First-principles data

Compound  Symmetry  System  Method  Remark  Result
NbN  P-6m2  dissolved Sc, rich limits set by the pure elements or spontaneous vacancies, ignoring other compounds  DFT-r2SCAN  this method missed its lab check  equilibrium activation energy Q for diffusion via Nb vacancies in the Nb-rich limit, measured from its lowest-energy site 6.20 eV; activation energy for Nb-vacancy-mediated diffusion at equilibrium under N-rich conditions, referenced to the most stable site 3.54 eV
NbSi₂  P6₂22  solute Rh atoms, chemical potentials bounded by the elemental phases or spontaneous vacancy formation, competing compounds not considered  optB86b-vdW on r2SCAN geometries  the same calculation in r2SCAN missed its lab check; this route is in doubt  equilibrium activation energy Q for diffusion via Nb vacancies in the Nb-rich limit, measured from its lowest-energy site 8.75 eV; activation energy for Nb-vacancy-mediated diffusion at equilibrium under Si-rich conditions, referenced to the most stable site 6.47 eV